Calculated properties

crystal; symmetry; case; method; remark; IP [eV]
tetragonal Cd2GeSe4; I-42m; (101) facet, film thickness 21.0 Å; hybrid DFT (HSE06); -; 6.46
hexagonal VNbLi2Se4; P-6m2; (11-20) facet, film thickness 8.6 Å; hybrid DFT (HSE06); doubtful; 4.63
Ca2SCl2; R-3m; sheet, 3 layers; DFT-LDA; -; 7.38
MgC2; -; (110) film, about 14 Å thick, with Ge for the outermost C; DFT (r2SCAN); -; 5.56
KRhSe2; P-3m1; (11-20) surface, 9.6 Å film; DFT (PBEsol); -; 3.63
trigonal Cu2BaSe2; P-3m1; (11-20) facet, film thickness 10.4 Å; r2SCAN+D4; -; 3.44
orthorhombic La2OSe2; Cmc21; (110) facet, film thickness 4.0 Å; DFT (PBEsol); -; 4.45
rhombohedral ordered Cd0.6Zn0.4Se0.2Te0.8; R3m; (11-20) facet, film thickness 6.6 Å; DFT (PBEsol); -; 5.30
Hg2SeTe; Pmn21; (110) surface, 8.0 Å film; hybrid DFT (HSE06); -; 5.94
rhombohedral ordered Ga0.8Al0.2P0.6As0.4; R3m; (11-20) facet, film thickness 5.9 Å; DFT (PBEsol); -; 5.31
orthorhombic ordered AlAs0.5Sb0.5; Pmc21; (010) facet, film thickness 14.4 Å; HLE16; -; 6.00
LiNbO3-type ReLiO3; -; (11-20) facet, film thickness 5.1 Å; HSE12; -; 4.34